First-principles data

Crystal & Space group & Functional & Energy separation between the two highest valence bands [eV] \\
\hline
BiScUO6 & P-31c & r²SCAN & 0.67 \\
PbBiO2F & P3m1 & r2SCAN+rVV10 & 1.46 \\
CaGe7N10 & Pc & r²SCAN & 0.00 \\
Ag$_2$SiTe$_3$ & Cmc2$_1$ & r2SCAN+rVV10 & 0.06 \\
Cu2ZnSnS4 & P-42m & r²SCAN & 0.00 \\
Fr$_2$LaAgBr$_6$ & Fm-3m & r2SCAN+rVV10 & 0.00 \\
Rb$_2$YScSe$_4$ & P2/m & r2SCAN+rVV10 & 0.00 \\
CsTlGeOSe$_2$ & C2/m & r2SCAN+rVV10 & 0.01 \\